## a-SiCN:H with 39 at.% H (modeled as Si36N22C28H54), reaction Si-C + HCl → Si-Cl + H-C of one molecule with one Si-C bond, one bond chosen as representative, 1.87 Å long, coordination 1 N + 3 C at the attacked Si and 2 H + 2 Si at the leaving C, angles to the bond at that C 105°, 113°, 117°
r2SCAN+rVV10 results
remark: this method missed its lab check on reaction energies; the glass is a bond-switching model
reaction Gibbs energy at 25 °C and 1 bar partial pressure of each gas: 0.51 eV
reaction Gibbs energy at 400 °C and 1 bar partial pressure of each gas: 1.09 eV
reaction Gibbs energy at 900 °C and 1 bar partial pressure of each gas: 1.86 eV

## adsorbed H2S on a bare monoclinic HfO2 (001) surface, coverage 0.95 per nm², reacted: split into SH (on Hf) and H (on O), 1 S-H bond opened
HSE06-D3//r2SCAN+rVV10 results
remark: not checked against measurements; the surface is metastable, as it has a lower form; other products may be lower
reactive adsorption energy relative to the gas-phase molecule (negative = exothermic): -2.57 eV

## 4H-SiC, Cl incorporated on the C sublattice, 4H phase, 1×10²⁰ cm⁻³ defects on C h sites, charge state +3, without free-carrier scattering
HSE06 (partly with r2SCAN force constants) + T-matrix and Boltzmann transport results
remark: the same calculation in r2SCAN missed its lab check on dopants that give free carriers; the defect's scattering is probably a little low; from a small supercell, whose images affect the defect strongly
lattice thermal conductivity perpendicular to the c axis at 300 K: 249 W/(m K)
lattice thermal conductivity along the c axis at 300 K: 219 W/(m K)

## gas-phase electron-impact dissociative ionization CrOBr + e⁻ → Br⁺ + CrO + 2e⁻
ωB97M-V//ωB97X-D3(BJ) results
remark: not checked against measurements
thermochemical onset at 0 K: 15.36 eV